DFT results

monoclinic La4N2Se3 (space group C2/c) by r²SCAN+SOC → energy of formation -2.14 eV per atom